First-principles data

formula  symmetry  functional  a-axis CTE at room temperature [10⁻⁶/K]  b-axis CTE at room temperature [10⁻⁶/K]  coefficient of thermal expansion (CTE) in the c direction at room temperature [10⁻⁶/K]
lanthanum titanium oxide (La$_{4}$Ti$_{3}$O$_{12}$)  R-3  r2SCAN meta-GGA  6.7  6.7  18.0
orthorhombic barium germanate  -  r2SCAN meta-GGA  14.5  14.6  11.1
barium magnesium fluoride  Cmc2$_{1}$  r2SCAN meta-GGA  17.4  22.0  12.3
barium indium oxide (Ba$_{3}$In$_{2}$O$_{6}$)  I4/mmm  r2SCAN meta-GGA  10.3  10.3  19.3